Task: estimate the GGA-PBEsol result for a neutral Au-site vacancy (V_Au) (next to 10 Au and 2 Sb) in rhombohedral gold antimonide Au5Sb (R32) (periodic cell with 24 atoms).
Answer: mean outward shift of the defect site's first shell of neighbours -0.055 Å and largest shift of a host atom 0.194 Å

Q: What does GGA-PBEsol give for a neutral Si-site vacancy (V_Si) in tetragonal cobalt hafnium silicide Co2HfSi2 (I4/mmm) (periodic cell with 25 atoms)?
A: The mean outward shift of the defect site's first shell of neighbours is -0.174 Å and the largest shift of a host atom is 0.254 Å.

Q: What does GGA-PBEsol give for a neutral N-site vacancy (V_N) in rhombohedral HfZrCN (R3m) (periodic cell with 28 atoms)?
A: The mean outward shift of the defect site's first shell of neighbours is 0.064 Å and the largest shift of a host atom is 0.068 Å.

Q: What does GGA-PBEsol give for a neutral Co-on-Si antisite defect (Co_Si) (site 1 of 2) in orthorhombic cobalt platinum silicide CoPtSi2 (Pmn21) (periodic cell with 32 atoms)?
A: The mean outward shift of the defect site's first shell of neighbours is 0.012 Å and the largest shift of a host atom is 0.146 Å.

Q: What does GGA-PBEsol give for a neutral Ti-on-Sr antisite defect (Ti_Sr) in cubic SrTiO3 (periodic cell with 35 atoms)?
A: The mean outward shift of the defect site's first shell of neighbours is -0.054 Å and the largest shift of a host atom is 0.100 Å.

Q: What does GGA-PBEsol give for a neutral Co-site vacancy (V_Co) in cubic intermetallic CoAu3 (Pm-3m) (periodic cell with 32 atoms)?
A: The mean outward shift of the defect site's first shell of neighbours is -0.010 Å and the largest shift of a host atom is 0.010 Å.

Q: What does rVV10 give for a neutral Ge-on-Se antisite defect (Ge_Se) in monoclinic Ge4S2TeSe (Pm) (periodic cell with 32 atoms)?
A: The mean outward shift of the defect site's first shell of neighbours is 0.054 Å and the largest shift of a host atom is 0.153 Å.

Task: estimate the GGA-PBE result for a neutral Ta-site vacancy (v_Ta) (site 2 of 2) in orthorhombic tantalum vanadium oxide Ta3VO8 (Cmmm) (periodic cell with 24 atoms).
Answer: mean outward shift of the defect site's first shell of neighbours 0.220 Å and largest shift of a host atom 0.319 Å

Task: estimate the GGA-PBE result for a neutral B-on-C antisite in B2CSe (R3m) (28-atom cell).
Answer: mean outward shift of the defect site's first shell of neighbours 0.027 Å and largest shift of a host atom 0.096 Å

Q: What does r²SCAN give for a neutral Te-site vacancy (V_Te) (site 2 of 2) in rhombohedral Cd2Zn3S3Te2 (R3m) (periodic cell with 30 atoms)?
A: The mean outward shift of the defect site's first shell of neighbours is -0.214 Å and the largest shift of a host atom is 0.975 Å.

Task: estimate the GGA-PBEsol result for a neutral Se-on-Pb antisite defect (Se_Pb) (next to 5 S and 1 Se) in monoclinic Pb2Sn4S3Se3 (Pm) (periodic cell with 24 atoms).
Answer: mean outward shift of the defect site's first shell of neighbours 0.097 Å and largest shift of a host atom 0.562 Å

Q: What does r²SCAN give for a neutral Na vacancy in NaHF2 (I4/mcm) (32-atom cell)?
A: The mean outward shift of the defect site's first shell of neighbours is 0.110 Å and the largest shift of a host atom is 0.265 Å.

Task: estimate the r²SCAN result for a neutral Rh-site vacancy (V_Rh) in C15 Laves phase BaRh2 (periodic cell with 24 atoms).
Answer: mean outward shift of the defect site's first shell of neighbours 0.130 Å and largest shift of a host atom 0.183 Å

Task: estimate the GGA-PBEsol result for a neutral Sc-site vacancy (V_Sc) in tetragonal scandium aluminum nitride ScAlN2 (P4/mmm) (periodic cell with 32 atoms).
Answer: mean outward shift of the defect site's first shell of neighbours 0.043 Å and largest shift of a host atom 0.077 Å

Task: estimate the GGA-PBE result for a neutral Lu-site vacancy (V_Lu) in trigonal lutetium fluoride LuF3 (P-3c1) (periodic cell with 24 atoms).
Answer: mean outward shift of the defect site's first shell of neighbours 0.154 Å and largest shift of a host atom 0.345 Å

Q: What does LDA give for a neutral Sn-on-Ti antisite defect (Sn_Ti) in cubic barium titanium tin oxide Ba2TiSnO6 (Fm-3m) (periodic cell with 40 atoms)?
A: The mean outward shift of the defect site's first shell of neighbours is 0.057 Å and the largest shift of a host atom is 0.057 Å.

Q: What does GGA-PBE give for a neutral Si-site vacancy (V_Si) in orthorhombic SnSiO4 (C2221) (periodic cell with 24 atoms)?
A: The mean outward shift of the defect site's first shell of neighbours is -0.270 Å and the largest shift of a host atom is 0.767 Å.

Q: What does GGA-PBE give for a neutral Ir-site vacancy (V_Ir) in orthorhombic intermetallic IrAuAg2 (Pmm2) (periodic cell with 32 atoms)?
A: The mean outward shift of the defect site's first shell of neighbours is -0.023 Å and the largest shift of a host atom is 0.203 Å.

Q: What does GGA-PBEsol give for a neutral B-site vacancy (V_B) in cubic lanthanum boride LaB6 (Pm-3m) (periodic cell with 28 atoms)?
A: The mean outward shift of the defect site's first shell of neighbours is -0.024 Å and the largest shift of a host atom is 0.038 Å.

Q: What does GGA-PBE give for a neutral Sb-site vacancy (V_Sb) in half-Heusler TaCoSb (periodic cell with 24 atoms)?
A: The mean outward shift of the defect site's first shell of neighbours is 0.055 Å and the largest shift of a host atom is 0.224 Å.

Task: estimate the GGA-PBE result for a neutral Sn-on-Ge antisite defect (Sn_Ge) (site 1 of 7) in orthorhombic tin germanide SnGe7 (Pmm2) (periodic cell with 32 atoms).
Answer: mean outward shift of the defect site's first shell of neighbours 0.110 Å and largest shift of a host atom 0.132 Å

Q: What does GGA-PBEsol give for a neutral N-site vacancy (V_N) (next to 6 W) in hexagonal tungsten molybdenum nitride W2MoN3 (P-6m2) (periodic cell with 24 atoms)?
A: The mean outward shift of the defect site's first shell of neighbours is -0.025 Å and the largest shift of a host atom is 0.036 Å.

Task: estimate the r²SCAN result for a neutral W-on-Mo antisite in W7Mo (P-4m2) (32-atom cell).
Answer: mean outward shift of the defect site's first shell of neighbours 0.000 Å and largest shift of a host atom 0.013 Å

Q: What does PBE+D3(BJ) give for a neutral Te vacancy (3-fold site) in Sc2Te3 (R-3m) (35-atom cell)?
A: The mean outward shift of the defect site's first shell of neighbours is 0.209 Å and the largest shift of a host atom is 0.210 Å.